Simulation summary

When Au2S in Pn-3m is calculated with r²SCAN+rVV10, the density is 9.78 g/cm³ and the cohesive energy is 3.60 eV/atom. Experimentally, it has a density of 11 g/cm³ (cubic, 298 K).

When AlMn₃C₂ in P6₃/mmc (double counting: fixed, bands: r2scan, kelvin: 600) is calculated with r²SCAN+DMFT at 600 K with a fixed double counting, paramagnetic, the paramagnet's gap by DMFT is 0.0 eV, the paramagnet's largest lasting local moment along one axis by DMFT is 1.69 μB and the largest instantaneous local moment along one axis by DMFT is 2.44 μB.